DFT results

- ZrTiGe2O8 (space group No. 82), +2.4% (001) biaxial strain, out-of-plane dimension fixed: TM hole mass (harmonic mean over directions) 0.981 m_e
- CoPb (space group No. 12): r²SCAN+rVV10 volume 17.6 Å³/atom